First-principles data

[rev-vdW-DF2//r2SCAN+rVV10] unpassivated GaSb(110) surface, etch step *Ga + *SbH2 + HF(g) → *Ga-F + SbH3(g) (HF turning SbH2 into SbH3; once the site has reacted with 2 HF), 1.58 nm² cell (remark: not checked against measurements; other bonds change too; the reference surface relaxed to a lower form): best-site net reaction energy including product desorption, relative to the separated reactants = 0.04 eV
[PBE0-D3(BJ) on r2SCAN+rVV10 geometries] a-TiSi2O6, reaction Si-O + H2O → Si-OH + H-O of one molecule with one Si-O bond, at one 1.61 Å bond picked for a low transition state, with the attacked Si bonded to 4 O, and the leaving O to 1 Si and 2 Ti at angles of 111° and 138° to the bond (remark: the same calculation in r2SCAN+rVV10 missed its lab check on reaction energies; a learned potential made the glass; other bonds change too; the search is unsure in glasses with a metal; the attacked bond doesn't fully break; counted from a lower form of the glass): energy of reaction from the separated gas molecule and glass, negative when energetically favored = -0.32 eV